Computed values

At the PET-MAD-S 1.6 (machine-learned potential) level, PtAuAg10 (space group Cm) (-0.8% uniaxial strain along [010]) shows a ΔE vs. the undeformed cell of 0.409 meV per atom and a uniaxial tensile stress (negative in compression) of -0.948 GPa. According to PET-OMat-S (machine-learned potential), In2Si (space group Fm-3m) has a volume per atom of 26.0 Å3/atom. At the DFT (r2SCAN) level, monoclinic AlCsSe3 (space group Cc, No. 9) shows a reciprocal of the direction-averaged inverse hole effective mass of 1.530 mₑ. At the hybrid DFT (HSE06) level, rhombohedral Mg2O6SbSc (space group R3, No. 146) shows a volume per atom of 11.0 Å3/atom. At the DFT (PBEsol) level, Ni6CuCo (space group P4/mmm) shows a density of states within about 0.2 eV of the Fermi energy of 1.131 states/eV per atom, a spin polarisation of the electronic states near the Fermi level of -70.31 %, a largest atomic spin magnetic moment of 1.747 μ_B, a magneto-crystalline anisotropy energy per atom (positive values indicate an easy axis) of 0.080 meV per atom, a magnetocrystalline anisotropy constant K (K > 0 for an easy axis) of 1.220 MJ/m³ and a M_orb for the most magnetic atomic species of 0.083 μ_B. According to DFT (PBEsol), ScPt2Hg (space group P4/mmm) has an E_f of -0.72 eV per atom. According to SevenNet-0 (machine-learned potential), Mg4CoCu3 (space group P4/mmm) has a volume per atom of 15.2 Å3/atom. According to HSE06+D3(BJ), rhombohedral ClHSTi (space group R3m, No. 160) has a volume per atom of 13.7 Å3/atom. According to PET-OMat-S (machine-learned potential), Rh2ZnAuBi8 (space group I4/mmm) (remark: without LO-TO splitting) has a highest-frequency Γ mode without LO–TO splitting of 120 cm⁻¹. According to PET-MAD-S 1.6+D3(BJ) (machine-learned potential), triclinic C7H7ClO4 (space group P-1, No. 2) (0.5 GPa) (remark: without LO-TO splitting) has a highest-frequency Γ mode without LO–TO splitting of 3600 cm⁻¹. According to SevenNet-l3i5 (machine-learned potential), Pr2O2S (space group P-3m1) (+0.5% biaxial strain in the (11-20) plane) has a ΔE vs. the undeformed cell of 0.503 meV per atom and an average in-plane stress (tensile positive) of 0.829 GPa. At the rVV10 level, monoclinic FeNiSb2Zr4 (space group Pm, No. 6) shows an E_f of -0.47 eV per atom.